Hf2Zr3GaAl3 (P63/mcm) was studied in r2SCAN, where its max. atomic moment equals 0.17 Bohr magnetons, its saturation magnetic polarisation Js equals 0.06 T, its absolute spin polarisation at the Fermi level equals 28 % and its lowest energy among non-FM spin configurations, referenced to FM equals 6 meV per magnetic atom.
Na2ZnSiO4 (I-42m) was studied in r2SCAN, where its magnetic moment per atom equals 0.00 Bohr magnetons per atom.
Within r2SCAN, the (1 1 1) surface plane of ZrRh3B (Pm-3m) is found to have a surface energy γ of 2.28 J m⁻².
CeNi4Ga (Cmmm) was studied in r2SCAN, where its volumetric mass density equals 8.81 g cm⁻³, its formation energy ΔEcp relative to the most competing phases equals -21 meV per atom, its cohesive energy per atom equals 4.68 eV/atom and its DOS(EF) equals 0.90 per eV per atom.